Calculated properties

Crystal, Symmetry, System, Method, Remark, Result
Ba2InPPb, -, "(010)-oriented slab, about 10 Å thick (on the ordered crystal's own axes), with Ga for the outermost In", HSE06, -, conduction band minimum below the vacuum level 3.05 eV
MnFe2Ni, P4mm, "(110) surface, 5.2 Å film", PBEsol+DMFT, -, max. long-lived d moment (PM state) 3.753 μB; largest instantaneous d-shell magnetic moment 3.859 μB
AuCa2Pt, Amm2, "substitutional Zr impurity at the Ca site (next to 4 Au and 3 Pt), 1 in 12", PBEsol, -, "near-Fermi-level density of states (DOS, window half-width ≈ 0.4 eV) 0.452 states/eV per atom"
alpha-BaZrP2O8, C2/m, "neutral O interstitial, 36-atom cell, from the pure elements", PBEsol, -, energy of formation 1.57 eV
chalcopyrite As2CdSi, -, "substitutional Ag impurity at the Si site, 1 in 8", r2SCAN+rVV10, -, energy of substitution 2.52 eV
ScFe2SnO6, R3, "Sb substituting for Sn, 1 in 4", r²SCAN, -, spin polarization P close to the Fermi level -7.32 %; maximum site-projected spin moment 3.890 μB
MoSSe9V4, R3m, "neutral Se vacancy (site 3 of 9), 45-atom cell", PBEsol+DMFT, -, max. long-lived d moment (PM state) 0.914 μB; largest instantaneous d-shell magnetic moment 2.000 μB
SrZn2Al5, Immm, -, PET-OMAD-S (machine-learned potential), -, ΔE_f -0.14 eV atom⁻¹
La2Pt2SbP, P3m1, "neutral P-on-Pt antisite (next to 3 Sb), 24-atom cell", optB88-vdW, -, "near-Fermi-level density of states (DOS, window half-width ≈ 0.4 eV) 0.462 states/eV per atom"
Pt6Al5In3Si, R3, -, MS-B86bl, -, cell volume per atom 17.2 Å³ per atom
BaMg2Au, R3m, "(11-20) surface, 7.2 Å film", PBEsol, -, "near-Fermi-level density of states (DOS, window half-width ≈ 0.2 eV) 0.623 states/eV per atom"
Ge2NiSr(001) slab, Cmcm, 6.3 Å film, LDA, -, work function 3.53 eV
AgCaPb2, P4/nmm, -, PBEsol, -, cell volume per atom 25.7 Å³ per atom
EuGa, C2/m, "(001) surface, 10.5 Å film", BEEF-vdW, -, calculated E_g 0.00 eV
CoCuFeGeSn, Pmma, -, PET-OMat-S (machine-learned potential), -, Voigt–Reuss–Hill shear modulus 71.04 GPa; VRH-averaged elastic modulus E 177.2 GPa; largest normal-mode wavenumber at the simulation cell's Brillouin-zone center 279.3 1/cm; Hill-averaged Poisson ratio 0.247; longitudinal sound speed in the polycrystalline material 4.979 km s⁻¹; v_t (polycrystal) 2.884 km s⁻¹
I4Mn, P-1, "neutral I vacancy (1-fold site), 30-atom cell", HSE06, "doubtful: the k-mesh, or the interpolation on it, may be too coarse", calculated widest gap in the density of states around E_F 0.300 eV